DFT results

| Compound | Space group | Case | Method | Electron affinity [eV] |
|---|---|---|---|---|
| BiCrO4F | C2/m | (110) surface, ending in F over O, from the bulk band edges | DFT-HSE06 | 5.39 |
| (H3O)Al(H5O2)F5·2H2O(010) slab | Pc | outermost layer half a layer of H4F2, subsurface 2 H, from the bulk band edges | DFT-HSE06 | 1.15 |
| Cu2CoSiO5 | C2/m | (001) surface, ending in O over 2 Cu, from the bulk band edges | r²SCAN+U | 4.59 |
| rhodonite (manganese metasilicate) | - | (01-1)-oriented surface, outermost layer half a layer of O, subsurface Mn (out of MnO), O (out of MnO), half a layer of O and Si, from the bulk band edges | DFT-HSE06 | 2.68 |
| BaMg2(BO3)2(010) slab | P-1 | outermost layer O, subsurface O and MgB, from the bulk band edges | DFT-HSE06 | 1.25 |
| Ba(AsF6)2 | P1 | (001) surface, ending in F over F and F, from the bulk band edges | DFT-HSE06 | 4.43 |
| Ca5(BO3)3F(11-1) slab | Cm | outermost layer Ca2OF, subsurface O, from the bulk band edges | DFT-r2SCAN | 0.31 |
| LaPS(001) slab | Pnma | outermost layer S, subsurface S and La, from the bulk band edges | DFT-r2SCAN | 4.61 |
| BaPdWO6(11-22) slab | P312 | outermost layer O, subsurface 2 O, from the bulk band edges | DFT-r2SCAN | 4.68 |
| Cu2Mg(PO4)2(100) slab | P1 | outermost layer half a layer of Cu, subsurface O, O and Cu, from the bulk band edges | DFT-r2SCAN | 5.29 |
| cesium hexachlorotitanate(III) | C2/c | (100)-oriented surface, outermost layer half a layer of TiCl2, subsurface Cl, from the bulk band edges | r²SCAN+U+rVV10 | 3.21 |
| rubidium nickel tribromide(21-30) slab | P63/mmc | outermost layer half a layer of Ni, subsurface 2 Br, from the bulk band edges | r²SCAN+U+rVV10 | 3.75 |
| zinc-blende GeSi(100) slab | - | outermost layer Si, subsurface Ge, from the bulk band edges | DFT-HSE06 | 4.06 |
| Sr2Fe2OSe2F2(103) slab | I4/mmm | outermost layer Se, subsurface F, from the bulk band edges | DFT-HSE06 | 2.28 |
| Ba2Ag2NiO2Se2(103) slab | I4/mmm | outermost layer half a layer of OSe2, subsurface BaAg, from the bulk band edges | DFT-HSE06 | 3.52 |
| BaSrAs2 | P-62m | (11-20) surface, ending in half a plane of Sr over 2 Ba, from the bulk band edges | DFT-HSE06 | 1.91 |
| barium pyrovanadate(010) slab | C2/m | outermost layer Ba, subsurface 2 O, from the bulk band edges | DFT-HSE06 | 0.98 |
| AgPdF6(01-1) slab | P-1 | outermost layer F, subsurface F and F, from the bulk band edges | DFT-r2SCAN | 8.19 |
| SrB2S4 | P21/c | (120) surface, ending in 2 S over SrS, from the bulk band edges | DFT-HSE06 | 2.19 |
| Hf2Ru3Sb2 | R3m | (01-15) surface, ending in Ru over Hf and Ru, from the bulk band edges | DFT-r2SCAN | 3.17 |
| Li8TaNb7O24 | R3 | (11-20) surface, ending in half a plane of O over half a plane of O and 2 O, from the bulk band edges | DFT-HSE06 | 4.19 |
| nickel chromate(011) slab | Cmcm | outermost layer 4 O, subsurface Cr, from the bulk band edges | r²SCAN+U | 5.91 |
| PbNiF6 | R-3 | (01-12) surface, ending in F over 2 F, from the bulk band edges | DFT-HSE06 | 7.20 |
| Ba2CdB6O12(0001) slab | R-3 | outermost layer Ba, subsurface 3 O, from the bulk band edges | DFT-r2SCAN | 0.40 |